{"compound": "gaseous SnCl2(CO)", "system": "name: carbonyldichlorotin", "method": "binary-encounter-Bethe (BEB) theory on Hartree-Fock orbitals with an ωB97M-V threshold", "remark": "not checked against measurements", "maximum total ionisation cross section by electron impact [Å²]": 12.6, "electron energy at which the ionization cross section peaks [eV]": 69}
{"compound": "single zinc solute atom on a substitutional site 1.4 Å below the (100) surface of molybdenum", "method": "RPBE on rescaled rev-vdW-DF2 geometries", "remark": "the same calculation in rev-vdW-DF2 missed its lab check on pure metals", "substitution energy of Zn for Mo relative to bulk Zn and bulk Mo [eV]": 0.94, "segregation energy ΔE_seg referenced to a like site 4.6 Å beneath the surface (negative values favour this site) [eV]": 0.05}
{"compound": "Cu substitution for W at the (103)[010] symmetric tilt GB in C11b-type WSi2", "system": "1 solute atom per 1.00 nm²", "method": "r2SCAN meta-GGA", "remark": "not checked against measurements", "effect of solute on work of separation, per solute atom, Rice-Wang (positive = cohesion-enhancing, negative = embrittling), ground-state solute site on either fracture surface [eV]": -2.38, "W_sep(segregated) − W_sep(clean), solute at the lowest-energy site on either fracture surface [J/m2]": -0.38, "fracture-surface segregation energy, lowest over the sites of both surfaces, relative to substitutional solute in bulk WSi2 (negative = attractive) [eV]": -3.26}
{"compound": "α-quartz SiO2", "space_group": "P3_221", "system": "C(O)–C(Si) center, charge 0, C1 symmetry, atom: the defect's C nearest to O, with 2 O and 1 C as neighbours", "method": "r2SCAN meta-GGA", "largest eigenvalue of the on-site force-constant matrix (all other atoms held fixed) [eV/Å²]": 77.8, "intermediate principal value of the onsite force-constant tensor Φ_ii (all other atoms clamped) [eV/Å²]": 53.7, "on-site force constant along the softest direction (all other atoms fixed) [eV/Å²]": 14.2}
{"compound": "gas-phase reaction AlCl2(NiPr2) → AlHCl2 + iPrN=CMe2", "method": "transition-state theory on PBE0-D3(BJ)", "remark": "not checked against measurements; the saddle lies below the separated products", "log10 of the high-pressure-limit unimolecular rate constant k∞ in s⁻¹ at 200 °C": -0.1, "log10 of the high-pressure-limit unimolecular rate constant k∞ in s⁻¹ at 300 °C": 2.3, "log10 of the high-pressure-limit unimolecular rate constant k∞ in s⁻¹ at 400 °C": 4.0}
{"compound": "interstitial H in amorphous In-Ga-Zn oxide (In:Ga:Zn = 3:1:1)", "system": "charge +1, as a hydroxyl whose O is bonded to Ga at 1.94 Å, Zn at 2.06 Å, with the next O 2.21 Å from H", "method": "r2SCAN meta-GGA", "remark": "a learned potential made the glass; this method's wavenumbers just missed their lab check", "harmonic vibrational frequency of the O-H stretch [cm^-1]": 3633, "d_O-H [angstrom]": 0.972, "H Bader charge [e]": 0.59}
{"compound": "V_O–2H complex in low-density a-InGaZnO4 (5.24 g/cm³)", "system": "averaged over sites", "method": "HSE06 + transition-state theory with r²SCAN prefactors", "remark": "a learned potential made the glass; not checked against measurements", "log10 of the lowest-barrier hop rate per second, two H on metals → one H on metal + hydroxyl, charge 0, 100 °C": -7.5, "log10 of the lowest-barrier hop rate per second, two H on metals → one H on metal + hydroxyl, charge 0, 250 °C": -1.5, "log10 of the lowest-barrier hop rate per second, two H on metals → one H on metal + hydroxyl, charge 0, 400 °C": 1.9}
{"compound": "SrAg5", "space_group": "P6/mmm", "system": "r2SCAN structure", "method": "LAK", "ρ₀λ product along a (constant mean free path approximation) [×10⁻¹⁶ Ω m²]": 14.6, "resistivity–mean free path product for transport along c, constant-λ approximation [×10⁻¹⁶ Ω m²]": 8.02, "resistivity × mean free path (constant MFP, based on direction-averaged conductivity) [×10⁻¹⁶ Ω m²]": 11.5}
{"compound": "gaseous MoOF2⁺", "system": "doublet, cation of: difluorooxomolybdenum", "method": "ωB97X-D3(BJ)", "distance between Mo and O [angstrom]": 1.613, "centre-to-ligand Mo–F distance [angstrom]": 1.787, "angle between two Mo–F bonds [°]": 117, "∠F–Mo–O [°]": 110}
{"compound": "Al-terminated θ-CuAl2(110) / 4 atomic planes of bcc W(110) / Al-terminated θ-CuAl2(110) junction", "system": "films in order from the bottom, supercell of 4/11/4 surface cells, strained ≤ 3% to match, close-packed rows of each film at 14° then 14° to those of the film below", "method": "DFT (PBEsol)", "remark": "the same calculation in r2SCAN missed its lab check; an idealized interface; a lower structure may exist", "work of adhesion per unit area between tungsten and the upper CuAl2 crystal [J/m2]": 3.63}
{"compound": "the gas-phase dissociation InMe2(CH2Ph)⁺ → InMe2⁺ + CH2Ph", "method": "ωB97M-V//ωB97X-D3(BJ)", "remark": "not checked against measurements", "reaction energy for dissociation at 0 K [eV]": 1.10}
{"compound": "PCl3 adsorbate on a bare m-ZrO2(-111) slab", "system": "coverage 0.75 per nm², reacted: split into PCl2 (on O and Zr) and Cl (on Zr), 1 P-Cl bond opened", "method": "r²SCAN+rVV10", "remark": "not checked against measurements; other products may be lower", "adsorption energy with surface reaction, referenced to the gas-phase molecule (exothermic negative) [eV]": -3.08}